Calculated properties

ScRu₂Sn [Fm-3m, #225] / DFT (r2SCAN) / elastic shear modulus: 90 GPa / Young's modulus E: 233 GPa